Calculations on PdSbAs (P213) with GGA-PBEsol yield a logarithmic average phonon frequency ω_log of 13.5 meV and a λ_ep⟨(ħω)²⟩ of 79 meV².

Calculations on SrCuSi (P-6m2) with GGA-PBEsol yield a logarithmic average phonon frequency ω_log of 16.4 meV, an intrinsic London penetration depth of 47 nm, a ξ_0 (clean limit) of 2837 nm and a λ_ep⟨(ħω)²⟩ of 168 meV².

Calculations on Hf3NbPb2C2 (P3m1) with GGA-PBEsol yield a logarithmic average phonon frequency ω_log of 16.1 meV, an intrinsic London penetration depth of 53 nm, a ξ_0 (clean limit) of 431 nm, a relative spread of the superconducting gap Δ_k across the Fermi surface of 140 % and a λ_ep⟨(ħω)²⟩ of 393 meV².

With GGA-PBEsol, we obtain for A15 Nb3Si (Pm-3n) a logarithmic average phonon frequency ω_log of 18.0 meV, an intrinsic London penetration depth of 76 nm, a ξ_0 (clean limit) of 6 nm, a relative spread of the superconducting gap Δ_k across the Fermi surface of 48 % and a λ_ep⟨(ħω)²⟩ of 589 meV².

With GGA-PBEsol, we obtain for ScZrCo4Si4 (P4/mmm) a logarithmic average phonon frequency ω_log of 25.6 meV and a λ_ep⟨(ħω)²⟩ of 203 meV².

With GGA-PBEsol, we obtain for Li2CuSi2 (I41/amd) a logarithmic average phonon frequency ω_log of 27.3 meV and a λ_ep⟨(ħω)²⟩ of 317 meV².

Calculations on LiRh6Si4 (P-6m2) with GGA-PBEsol yield a logarithmic average phonon frequency ω_log of 20.5 meV and a λ_ep⟨(ħω)²⟩ of 168 meV².

Calculations on LaBeSi (P63/mmc) with GGA-PBEsol yield a logarithmic average phonon frequency ω_log of 20.3 meV, an intrinsic London penetration depth of 73 nm, a ξ_0 (clean limit) of 70 nm, a relative spread of the superconducting gap Δ_k across the Fermi surface of 71 % and a λ_ep⟨(ħω)²⟩ of 500 meV².